r²SCAN gives RuPt$_{4}$ in #166 a formation energy from the elements of 0.0 eV/atom.